Simulation summary

Cd$_{3}$MgSe$_{4}$ (space group No. 156), neutral vacancy on the Cd sublattice (site 2 of 3), supercell size: 32 atoms by mBEEF (remark: doubtful) → total magnetization of the cell 1.998 Bohr magnetons
orthorhombic copper germanate, O-site H (3-fold site), 1 out of 18 by r2SCAN+rVV10 (remark: not the ground state) → total magnetization of the cell 5 Bohr magnetons, largest atomic spin magnetic moment 0.713 Bohr magnetons
strontium orthostannate (Sr$_{2}$SnO$_{4}$) (space group No. 64), Sr-site Na, 1 out of 8 by vdW-DF → total magnetization of the cell 0.999 Bohr magnetons, largest atomic spin magnetic moment 0.290 Bohr magnetons
sodium tetrabromogallate (NaGaBr$_{4}$) (space group No. 62), Br-site Te (site 1 of 3), 1 out of 16 by r2SCAN+D3(BJ)-ATM → total magnetization of the cell 1 Bohr magnetons, largest atomic spin magnetic moment 0.454 Bohr magnetons
ZnBa$_{2}$O$_{3}$ (space group No. 15), Zn-site Ru, 1 out of 4 by r²SCAN (remark: doubtful: a missing or small moment may come from starting with too little spin, or none) → total magnetization of the cell 2 Bohr magnetons, largest atomic spin magnetic moment 1.215 Bohr magnetons
ZnS (space group Cm), Si substituting for S (site 4 of 5), 1 in 20 by r²SCAN (remark: doubtful) → total magnetization of the cell 0.222 Bohr magnetons, largest atomic spin magnetic moment 0.056 Bohr magnetons
HgTl$_{2}$SiTe$_{4}$ (space group No. 121), neutral H interstitial, supercell size: 32 atoms by PBEsol (remark: doubtful) → total magnetization of the cell 0.410 Bohr magnetons, largest atomic spin magnetic moment 0.044 Bohr magnetons
Cu$_{2}$CaGeS$_{4}$ (space group No. 121), S-site P, 1 out of 16 by LDA → total magnetization of the cell 0.979 Bohr magnetons, largest atomic spin magnetic moment 0.284 Bohr magnetons
wolframite-type scandium tantalate, Ta-site Lu, 1 out of 4 by HLE16 → total magnetization of the cell 2.002 Bohr magnetons, largest atomic spin magnetic moment 0.631 Bohr magnetons
VMgO$_{3}$ (space group No. 63), vanadium-site W, 1 out of 8 by r2SCAN+rVV10 → total magnetization of the cell 7 Bohr magnetons, largest atomic spin magnetic moment 0.800 Bohr magnetons
Magnéli phase Ti$_{6}$O$_{11}$, O-site Cl (site 3 of 11), 1 out of 22 by HSE06 → total magnetization of the cell 5 Bohr magnetons, largest atomic spin magnetic moment 0.786 Bohr magnetons
indium vanadate-I, In-site Au (site 1 of 2), 1 out of 4 by PBEsol → total magnetization of the cell 2 Bohr magnetons, largest atomic spin magnetic moment 0.833 Bohr magnetons
Pb$_{2}$K$_{2}$O$_{3}$ (space group No. 199), Pb-site Bi, 1 out of 8 by LDA (remark: doubtful) → total magnetization of the cell 0.411 Bohr magnetons, largest atomic spin magnetic moment 0.076 Bohr magnetons
CdZnSnSe4 (space group I-4), Nb substituting for Sn, 1 in 5 by PBEsol+SOC (remark: doubtful: the moment doesn't fit the electron count, so bands are partly filled on this k-mesh) → total magnetization of the cell 0.745 Bohr magnetons, largest atomic spin magnetic moment 0.471 Bohr magnetons, magnitude of the largest atomic orbital magnetic moment 0.004 Bohr magnetons
LiBaBO3 (space group P21/c), Pb substituting for Li, 1 in 4 by TASK → total magnetization of the cell 0.999 Bohr magnetons, largest atomic spin magnetic moment 0.296 Bohr magnetons
boron nitride (BN) (space group No. 187), neutral vacancy on the B sublattice (site 2 of 2), supercell size: 48 atoms by r2SCAN+rVV10 → total magnetization of the cell 3 Bohr magnetons, largest atomic spin magnetic moment 0.446 Bohr magnetons